Pb3Nb2SnO9 (P-3m1) / PBEsol+DMFT / calculated bandgap energy: 0.00 eV